First-principles data

HSE run on Nb10Si6C (P-31m), neutral Nb vacancy (site 3 of 3), 34-atom cell, from the pure elements (remark: doubtful: it includes the strain energy of another functional's geometry) finished: formation energy = 4.03 eV
r²SCAN run on ordered Ge4RuAs0.5P3.5 (P1, triclinic), two solute atoms far from each other (remark: doubtful: the reference from which the result counts may be unsound) finished: pair association energy (negative favors association) = 0.013 eV
r2SCAN+SOC run on Al8Ca3Y (P3m1, trigonal), Si_{Al} defect (site 3 of 4), 1 of 24 replaced finished: ΔE_sub = 0.03 eV
r²SCAN run on PtSe4V, P_{Se} defect (site 3 of 4) in a sheet, 12.5% P doping finished: ionization energy = 5.13 eV